First-principles data

NaSrBO3 (C2/m) / r2SCAN (remark: doubtful) / hole mass (harmonic mean over directions): 2.736 m_e
MnCl4 (P2/c) / rVV10 / largest spin moment on one atom: 2.605 μB
La5As4Sb (Immm), germanium-for-arsenic substitution (site 1 of 2), 1/12 substitution / r²SCAN+SOC (remark: doubtful: it includes the strain energy of another functional's geometry) / substitution energy: 2.43 eV
BaSr2Mn2Si4O14 (C2) / PBEsol / net moment: 0.35 μB per atom
Sc3Ru2Al (P4/mmm) / PET-OMAD-S (machine-learned potential) / volume: 16.9 Å³ per atom
MnPt3 (P6_3/mmc) / HSEsol / computed band gap: 0.00 eV
CaZn2Sb2 (Amm2), (010) surface, 12.9 Å film / r2SCAN / density of states within about 0.2 eV of the Fermi level: 0.079 states/eV per atom
In4GaAs4Sb (I-4m2) / HSE06 (remark: doubtful: it includes the strain energy of another functional's geometry) / energy of formation: -0.32 eV per atom